Simulation summary

| Formula | System | Functional | Remark | Result |
|---|---|---|---|---|
| a-InGaZnO4 obtained at a quenching rate of 270 K ps⁻¹ | Zn atom (bonded to 5 O at 2.02 to 2.21 Å), pristine structure from quench run 3 | HSE06 on r2SCAN geometries | such values missed their lab check; a learned potential made the glass | C_Q(⁶⁷Zn) 18.4 MHz |
| In-Ga-Zn oxide (amorphous, 1:1:2 metal atomic ratio) | Zn atom (bonded to 4 O; 3.09 Å from the defect) at interstitial H (charge +1; as a hydroxyl; nearest metals Zn at 2.3 Å, Ga at 2.4 Å, Ga at 2.7 Å, Zn at 2.9 Å and Zn at 3.1 Å) | LAK on r2SCAN geometries | such values missed their lab check; a learned potential made the glass; includes a lasting rearrangement of the glass | C_Q(⁶⁷Zn) 20.2 MHz |
| In-Ga-Zn oxide (amorphous, 4:1:1 metal atomic ratio) | Zn atom (bonded to 4 O; 2.19 Å from the defect) at interstitial H (charge -1; as a hydroxyl; nearest metals Zn at 2.2 Å, In at 2.4 Å, In at 2.6 Å, Ga at 2.7 Å and Zn at 3.2 Å) | LAK on r2SCAN geometries | such values missed their lab check; a learned potential made the glass; the structure isn't a minimum in HSE06; metals trap two of the electrons, and in HSE06 such forms are almost never as stable as charge +1; includes a lasting rearrangement of the glass | C_Q(⁶⁷Zn) 26.9 MHz |
| amorphous In-Ga-Zn oxide (In:Ga:Zn = 4:2:3) | Zn atom (with a share of the trapped electrons; neighbours O at 1.96, 2.02 and 2.04 Å; nearest metal In at 2.63 Å; 2.3 Å from the defect) at interstitial H (charge -1; as a hydroxyl; nearest metals Zn at 2.3 Å, Zn at 2.3 Å, Zn at 2.5 Å, In at 2.7 Å and In at 3.1 Å) | HSE06 on r2SCAN geometries | such values missed their lab check; a learned potential made the glass; it may ionize in a larger cell; metals trap two of the electrons, and in HSE06 such forms are almost never as stable as charge +1 | C_Q(⁶⁷Zn) 9.9 MHz; quadrupolar asymmetry parameter ηQ 0.44 |